Calculated properties

Compound	Space group	Functional	net magnetic moment μ [μB/atom]
TlAcTe2	P4/mmm	r2SCAN+rVV10	0.00
CoTeSeBr2	Pm	r2SCAN+rVV10	0.05
orthorhombic LiMgB	Pnma	r²SCAN	0.00
hexagonal Tc₂RuC	P6₃/mmc	r²SCAN	0.00
tetragonal ScCo₂B₂C	I4/mmm	r²SCAN	0.00
Ti2MoCd	P4/mmm	r2SCAN+rVV10	0.00
rhombohedral TlCoS₂	R3̄m	r²SCAN	0.00
tetragonal NaSrBiI₂	I4/mmm	r2SCAN+rVV10	0.00
tetragonal Y₄SiSb₂Br	I4/mmm	r²SCAN	0.00
tetragonal Y₄Ge₂Sb	I4̄2d	r²SCAN	0.14
cubic LaPd₃S₄	Pm3̄n	r²SCAN	0.00
BeH2S2	Fdd2	r²SCAN	0.00
tetragonal SrZnN	P4/nmm	rev-vdW-DF2	0.00
CsHg2	Imma	r2SCAN+rVV10	0.00
monoclinic Na₄CuAuAs₂	C2/m	r2SCAN+rVV10	0.00
monoclinic HfS₂I₂	C2/m	r2SCAN+rVV10	0.00